Calculated properties

According to rev-vdW-DF2//r²SCAN+rVV10, PH3 on GaN(0001) with Cl:top-Ga = 3:4 (coverage 0.95 per nm², reacted: its P on 1 Ga, Cl came loose from the slab, and in the surface 6 Ga-Cl bonds opened and 2 Ga-Cl bonds formed) (remark: not checked against measurements; the slab has an unscreened polarization field; other products may be lower) has a reactive adsorption energy from the gas (negative if exothermic) of -0.37 eV.
According to r²SCAN+rVV10, SiMe3Cl adsorbed on hydroxylated α-Al2O3(0001), with 5.1 terminal OH and 5.1 bridging OH per nm² (coverage 0.73 per nm², reacted: split into SiC3H9 (on O) and Cl (on Al), 1 Si-Cl bond opened) (remark: not checked against measurements; other products may be lower) has a reactive adsorption energy from the gas (negative if exothermic) of -1.57 eV.
At the r²SCAN+rVV10 level, CF2 adsorbed on Si(100)-(2×1), with one Br on each dimer atom (coverage 0.85 per nm², reacted: its C on 2 Si, inserted into a surface bond, and in the surface 1 Si-Si bond opened) (remark: not checked against measurements; other products may be lower) shows a reactive adsorption energy from the gas (negative if exothermic) of -1.76 eV.